Computed values

Rb₂Sn₂O₃ (space group No. 199) by r2SCAN+rVV10 => net moment 0.0 μB per atom
Cu₃Te (space group No. 166) by r²SCAN => net moment 0.0 μB per atom
CsAgZrSe₂S (space group No. 63) by r²SCAN => net moment 0.0 μB per atom
Sc₂MoO₆ (space group No. 136) by r²SCAN => net moment 0.0 μB per atom
CrSb₂O₆ (space group No. 147) by r2SCAN+U => net moment 0.0 μB per atom
TlIn7N8 (space group P3m1) by r2SCAN+rVV10 => net moment 0.0 μB per atom
Li₄Zn₂AlSbS₈ (space group No. 5) by r2SCAN+rVV10 => net moment 0.0 μB per atom
BaLaZr₃Ru₂SnS (space group No. 129) by r²SCAN (remark: the magnetic order is undecided) => net moment 0.0 μB per atom
TaSbO₅ (space group No. 14) by r²SCAN => net moment 0.0 μB per atom
Co₃Ir (space group No. 12) by r²SCAN => net moment 1.5 μB per atom
BaSrZrNbO₆ (space group No. 148) by r²SCAN => net moment 0.0 μB per atom
Zr3SeS4 (space group R-3m) by r²SCAN => net moment 0.0 μB per atom
Zr₂TiPb₂C₂ (space group No. 166) by r²SCAN => net moment 0.0 μB per atom
YOs (space group Pm-3m) by r²SCAN => net moment 0.0 μB per atom
Hf2GeSi3 (space group Pmmn) by r²SCAN => net moment 0.0 μB per atom
Co₁₅Ni₂Sn (space group No. 63) by r²SCAN (remark: the magnetic order is undecided) => net moment 1.6 μB per atom